According to r2SCAN+SOC, electrons in the conduction band of AlGeSe (R-3m) (remark: The undoped crystal's own electrons and holes change the coefficient by 10 μV/K or more up to 10¹⁸ per cm³ at 900 K, and the second set's often at heavier doping and lower temperature too. Those values hang on the gap, and on giving electrons and holes the same relaxation time. r2SCAN usually makes a gap too narrow. HSE06 gives these bands a gap of 1.27 eV) has a Seebeck coefficient at 600 K (doping 1e+18 per cm³) of -640 μV/K, a Seebeck coefficient at 600 K (doping 1e+19 per cm³) of -442 μV/K, a Seebeck coefficient at 600 K (doping 1e+20 per cm³) of -247 μV/K and a Seebeck coefficient at 600 K (doping 1e+21 per cm³) of -90 μV/K.
At the HSE06+SOC level, hole carriers in Li2O2 (C2/m) shows a Seebeck coefficient at 600 K (doping 1e+18 per cm³) of 803 μV/K, a Seebeck coefficient at 600 K (doping 1e+19 per cm³) of 605 μV/K, a Seebeck coefficient at 600 K (doping 1e+20 per cm³) of 408 μV/K and a Seebeck coefficient at 600 K (doping 1e+21 per cm³) of 227 μV/K.
At the r2SCAN+SOC level, holes in Rb2Au3Tl (Pmma) (remark: The undoped crystal's own electrons and holes change the coefficient by 10 μV/K or more up to 10²⁰ per cm³ at 300 K, up to 10²⁰ at 600 K and up to 10²¹ at 900 K, and the second set's often at heavier doping and lower temperature too. Those values, of which some even have their sign reversed, hang on the overlap, and on giving electrons and holes the same relaxation time. r2SCAN can close a real gap. HSE06 gives these bands no gap) shows a Seebeck coefficient at 600 K (doping 1e+18 per cm³) of -6 μV/K, a Seebeck coefficient at 600 K (doping 1e+19 per cm³) of -5 μV/K, a Seebeck coefficient at 600 K (doping 1e+20 per cm³) of -1 μV/K and a Seebeck coefficient at 600 K (doping 1e+21 per cm³) of 18 μV/K.
According to HSE06+SOC, hole carriers in ZnBa2AsN (P21/m) has a Seebeck coefficient at 600 K (doping 1e+18 per cm³) of 569 μV/K, a Seebeck coefficient at 600 K (doping 1e+19 per cm³) of 371 μV/K, a Seebeck coefficient at 600 K (doping 1e+20 per cm³) of 174 μV/K and a Seebeck coefficient at 600 K (doping 1e+21 per cm³) of 22 μV/K.
According to HSE06+SOC, electrons in the conduction band of CaAu2S4O16 (C2/m) (remark: The electrons are so heavy that they may hop rather than move in bands, which the calculation assumes) has a Seebeck coefficient at 600 K (doping 1e+18 per cm³) of -797 μV/K, a Seebeck coefficient at 600 K (doping 1e+19 per cm³) of -599 μV/K, a Seebeck coefficient at 600 K (doping 1e+20 per cm³) of -400 μV/K and a Seebeck coefficient at 600 K (doping 1e+21 per cm³) of -202 μV/K.
At the r2SCAN+SOC level, electrons in the conduction band of SrBa2B6O12 (R-3c) shows a Seebeck coefficient at 600 K (doping 1e+18 per cm³) of -515 μV/K, a Seebeck coefficient at 600 K (doping 1e+19 per cm³) of -319 μV/K and a Seebeck coefficient at 600 K (doping 1e+20 per cm³) of -141 μV/K.
At the r2SCAN+SOC level, electrons in the conduction band of Y2SiO7C (P-1) shows a Seebeck coefficient at 600 K (doping 1e+18 per cm³) of -790 μV/K, a Seebeck coefficient at 600 K (doping 1e+19 per cm³) of -591 μV/K, a Seebeck coefficient at 600 K (doping 1e+20 per cm³) of -393 μV/K and a Seebeck coefficient at 600 K (doping 1e+21 per cm³) of -192 μV/K.
According to r2SCAN+SOC, holes in Cu2CdGeTe2S2 (Fmm2) (remark: The undoped crystal's own electrons and holes change the coefficient by 10 μV/K or more up to 10¹⁸ per cm³ at 300 K, up to 10¹⁹ at 600 K and up to 10²⁰ at 900 K, and the second set's often at heavier doping and lower temperature too. Those values, of which some even have their sign reversed, hang on the gap, and on giving electrons and holes the same relaxation time. r2SCAN usually makes a gap too narrow. HSE06 gives these bands a gap of 0.72 eV) has a Seebeck coefficient at 600 K (doping 1e+18 per cm³) of -62 μV/K, a Seebeck coefficient at 600 K (doping 1e+19 per cm³) of 218 μV/K, a Seebeck coefficient at 600 K (doping 1e+20 per cm³) of 252 μV/K and a Seebeck coefficient at 600 K (doping 1e+21 per cm³) of 113 μV/K.
At the HSE06+SOC level, electrons in the conduction band of hydroxylborite (Mg3BO6H3) shows a Seebeck coefficient at 600 K (doping 1e+18 per cm³) of -552 μV/K, a Seebeck coefficient at 600 K (doping 1e+19 per cm³) of -355 μV/K, a Seebeck coefficient at 600 K (doping 1e+20 per cm³) of -171 μV/K and a Seebeck coefficient at 600 K (doping 1e+21 per cm³) of -43 μV/K.
At the HSE06+SOC level, holes in Ta2NiRuSn2 (I-42d) shows a Seebeck coefficient at 600 K (doping 1e+18 per cm³) of 574 μV/K, a Seebeck coefficient at 600 K (doping 1e+19 per cm³) of 416 μV/K, a Seebeck coefficient at 600 K (doping 1e+20 per cm³) of 250 μV/K and a Seebeck coefficient at 600 K (doping 1e+21 per cm³) of 151 μV/K.
At the HSE06+SOC level, electrons in the conduction band of altaite (PbTe) shows a Seebeck coefficient at 600 K (doping 1e+18 per cm³) of -126 μV/K, a Seebeck coefficient at 600 K (doping 1e+19 per cm³) of -178 μV/K and a Seebeck coefficient at 600 K (doping 1e+20 per cm³) of -81 μV/K.
At the HSE06+SOC level, holes in 1T-HfS2 (P-3m1) shows a Seebeck coefficient at 600 K (doping 1e+18 per cm³) of 651 μV/K, a Seebeck coefficient at 600 K (doping 1e+19 per cm³) of 453 μV/K, a Seebeck coefficient at 600 K (doping 1e+20 per cm³) of 257 μV/K and a Seebeck coefficient at 600 K (doping 1e+21 per cm³) of 93 μV/K.
According to r2SCAN+SOC, hole carriers in SnMgO3 (I4/mcm) has a Seebeck coefficient at 600 K (doping 1e+18 per cm³) of 860 μV/K, a Seebeck coefficient at 600 K (doping 1e+19 per cm³) of 661 μV/K, a Seebeck coefficient at 600 K (doping 1e+20 per cm³) of 463 μV/K and a Seebeck coefficient at 600 K (doping 1e+21 per cm³) of 263 μV/K.
At the r2SCAN+SOC level, hole carriers in Zn4P6ON12 (I-43m) shows a Seebeck coefficient at 600 K (doping 1e+18 per cm³) of 802 μV/K, a Seebeck coefficient at 600 K (doping 1e+19 per cm³) of 603 μV/K, a Seebeck coefficient at 600 K (doping 1e+20 per cm³) of 405 μV/K and a Seebeck coefficient at 600 K (doping 1e+21 per cm³) of 207 μV/K.
At the r2SCAN+SOC level, electrons in Cd4BeSe5 (I-4) shows a Seebeck coefficient at 600 K (doping 1e+18 per cm³) of -327 μV/K, a Seebeck coefficient at 600 K (doping 1e+19 per cm³) of -149 μV/K and a Seebeck coefficient at 600 K (doping 1e+20 per cm³) of -47 μV/K.
At the HSE06+SOC level, electrons in the conduction band of Zn3Ba2As2O2 (I4/mmm) shows a Seebeck coefficient at 600 K (doping 1e+18 per cm³) of -462 μV/K, a Seebeck coefficient at 600 K (doping 1e+19 per cm³) of -270 μV/K and a Seebeck coefficient at 600 K (doping 1e+20 per cm³) of -107 μV/K.
At the HSE06+SOC level, holes in Cu2ZrSeS2 (C2/m) shows a Seebeck coefficient at 600 K (doping 1e+18 per cm³) of 560 μV/K, a Seebeck coefficient at 600 K (doping 1e+19 per cm³) of 365 μV/K, a Seebeck coefficient at 600 K (doping 1e+20 per cm³) of 194 μV/K and a Seebeck coefficient at 600 K (doping 1e+21 per cm³) of 92 μV/K.
At the r2SCAN+SOC level, hole carriers in AlTlCl4 (Pnma) shows a Seebeck coefficient at 600 K (doping 1e+18 per cm³) of 725 μV/K, a Seebeck coefficient at 600 K (doping 1e+19 per cm³) of 526 μV/K, a Seebeck coefficient at 600 K (doping 1e+20 per cm³) of 328 μV/K and a Seebeck coefficient at 600 K (doping 1e+21 per cm³) of 133 μV/K.
According to r2SCAN+SOC, electrons in the conduction band of In7GeIrO8 (F-43m) (remark: The undoped crystal's own electrons and holes change the coefficient by 10 μV/K or more up to 10¹⁸ per cm³ at 900 K, and the second set's often at heavier doping and lower temperature too. Those values hang on the gap, and on giving electrons and holes the same relaxation time. r2SCAN usually makes a gap too narrow. HSE06 gives these bands a gap of 1.29 eV) has a Seebeck coefficient at 600 K (doping 1e+18 per cm³) of -325 μV/K, a Seebeck coefficient at 600 K (doping 1e+19 per cm³) of -151 μV/K and a Seebeck coefficient at 600 K (doping 1e+20 per cm³) of -51 μV/K.
At the r2SCAN+SOC level, hole carriers in GaInZnO4 (Cmcm) shows a Seebeck coefficient at 600 K (doping 1e+18 per cm³) of 776 μV/K, a Seebeck coefficient at 600 K (doping 1e+19 per cm³) of 578 μV/K, a Seebeck coefficient at 600 K (doping 1e+20 per cm³) of 380 μV/K and a Seebeck coefficient at 600 K (doping 1e+21 per cm³) of 190 μV/K.
At the HSE06+SOC level, hole carriers in BiSrF5 (C2/c) shows a Seebeck coefficient at 600 K (doping 1e+18 per cm³) of 687 μV/K, a Seebeck coefficient at 600 K (doping 1e+19 per cm³) of 489 μV/K, a Seebeck coefficient at 600 K (doping 1e+20 per cm³) of 290 μV/K and a Seebeck coefficient at 600 K (doping 1e+21 per cm³) of 99 μV/K.
At the HSE06+SOC level, hole carriers in sillenite-type Bi12GeO20 shows a Seebeck coefficient at 600 K (doping 1e+18 per cm³) of 710 μV/K, a Seebeck coefficient at 600 K (doping 1e+19 per cm³) of 512 μV/K, a Seebeck coefficient at 600 K (doping 1e+20 per cm³) of 316 μV/K and a Seebeck coefficient at 600 K (doping 1e+21 per cm³) of 141 μV/K.
According to HSE06+SOC, hole carriers in ScCuBaSe3 (Cmcm) has a Seebeck coefficient at 600 K (doping 1e+18 per cm³) of 531 μV/K, a Seebeck coefficient at 600 K (doping 1e+19 per cm³) of 337 μV/K, a Seebeck coefficient at 600 K (doping 1e+20 per cm³) of 172 μV/K and a Seebeck coefficient at 600 K (doping 1e+21 per cm³) of 63 μV/K.
At the HSE06+SOC level, electrons in the conduction band of SnGaInF6 (P3m1) shows a Seebeck coefficient at 600 K (doping 1e+18 per cm³) of -565 μV/K, a Seebeck coefficient at 600 K (doping 1e+19 per cm³) of -369 μV/K, a Seebeck coefficient at 600 K (doping 1e+20 per cm³) of -193 μV/K and a Seebeck coefficient at 600 K (doping 1e+21 per cm³) of -82 μV/K.
According to r2SCAN+SOC, hole carriers in monoclinic YLiO2 (P21/c) has a Seebeck coefficient at 600 K (doping 1e+18 per cm³) of 809 μV/K, a Seebeck coefficient at 600 K (doping 1e+19 per cm³) of 610 μV/K, a Seebeck coefficient at 600 K (doping 1e+20 per cm³) of 412 μV/K and a Seebeck coefficient at 600 K (doping 1e+21 per cm³) of 213 μV/K.
According to HSE06+SOC, hole carriers in stannite-type ZnCu2SiTe4 has a Seebeck coefficient at 600 K (doping 1e+18 per cm³) of 526 μV/K, a Seebeck coefficient at 600 K (doping 1e+19 per cm³) of 331 μV/K, a Seebeck coefficient at 600 K (doping 1e+20 per cm³) of 156 μV/K and a Seebeck coefficient at 600 K (doping 1e+21 per cm³) of 60 μV/K.
At the HSE06+SOC level, electrons in the conduction band of C9H6O7Sr (P-1) (remark: The electrons are so heavy that they may hop rather than move in bands, which the calculation assumes) shows a Seebeck coefficient at 600 K (doping 1e+18 per cm³) of -714 μV/K, a Seebeck coefficient at 600 K (doping 1e+19 per cm³) of -516 μV/K, a Seebeck coefficient at 600 K (doping 1e+20 per cm³) of -316 μV/K and a Seebeck coefficient at 600 K (doping 1e+21 per cm³) of -104 μV/K.
According to HSE06+SOC, electrons in the conduction band of Rh2O3(II)-type In2O3 has a Seebeck coefficient at 600 K (doping 1e+18 per cm³) of -375 μV/K, a Seebeck coefficient at 600 K (doping 1e+19 per cm³) of -188 μV/K and a Seebeck coefficient at 600 K (doping 1e+20 per cm³) of -58 μV/K.
At the HSE06+SOC level, hole carriers in GaCo4CuS8 (F-43m) shows a Seebeck coefficient at 600 K (doping 1e+18 per cm³) of 721 μV/K, a Seebeck coefficient at 600 K (doping 1e+19 per cm³) of 523 μV/K, a Seebeck coefficient at 600 K (doping 1e+20 per cm³) of 327 μV/K and a Seebeck coefficient at 600 K (doping 1e+21 per cm³) of 148 μV/K.
According to HSE06+SOC, holes in BaLaCuTeSe2 (Cmcm) has a Seebeck coefficient at 600 K (doping 1e+18 per cm³) of 558 μV/K, a Seebeck coefficient at 600 K (doping 1e+19 per cm³) of 362 μV/K, a Seebeck coefficient at 600 K (doping 1e+20 per cm³) of 187 μV/K and a Seebeck coefficient at 600 K (doping 1e+21 per cm³) of 63 μV/K.
According to HSE06+SOC, electrons in CuSi2P3 (Cc) has a Seebeck coefficient at 600 K (doping 1e+18 per cm³) of -570 μV/K, a Seebeck coefficient at 600 K (doping 1e+19 per cm³) of -375 μV/K, a Seebeck coefficient at 600 K (doping 1e+20 per cm³) of -200 μV/K and a Seebeck coefficient at 600 K (doping 1e+21 per cm³) of -70 μV/K.
According to HSE06+SOC, holes in Li2ZrF6 (P-31m) (remark: The holes are so heavy that they may hop rather than move in bands, which the calculation assumes) has a Seebeck coefficient at 600 K (doping 1e+18 per cm³) of 951 μV/K, a Seebeck coefficient at 600 K (doping 1e+19 per cm³) of 753 μV/K, a Seebeck coefficient at 600 K (doping 1e+20 per cm³) of 554 μV/K and a Seebeck coefficient at 600 K (doping 1e+21 per cm³) of 357 μV/K.